DFT results

Q: What does PBE give for hexagonal SnBi (No. 194) (remark: doubtful)?
A: The mean magnitude of the group velocity on the Fermi surface is 6.884 10⁵ m/s and the energy difference ΔE with respect to the Cmce phase is 24.54 meV per atom.